DFT results

PBE0 run on WMoHf2O10 (Pm, #6) (remark: doubtful: it includes the strain energy of another functional's geometry) finished: energy of mixing from HfWO5 and HfMoO5 in the Pm structure = 1.936 meV/atom